First-principles data

We ran optB88-vdW//r2SCAN+rVV10 on the reaction Ru(EtCp)2 → C14H17Ru* + H* (by C-H scission; Ru(EtCp)2 = bis(ethylcyclopentadienyl)ruthenium) at a full inhibitor layer of (dimethylamino)trimethylsilane (bound by SiMe3(NMe2) → SiC5H14N* + ½ H2; 1.9 per nm²), less one molecule per cell, on pristine Ru(0001) (slab cell with a surface area of 1.57 nm²) (remark: not checked against measurements) and found that its reaction energy from the separated reactants to the adsorbed products is -1.31 eV.
We ran optB88-vdW//rev-vdW-DF2 on the reaction Mo(N(CH3)2)* → Mo* + N(CH3)2* on Mo(111) (remark: this method puts whole depositions too far uphill) and found that its reaction energy for separately adsorbed reactants and products is 0.23 eV.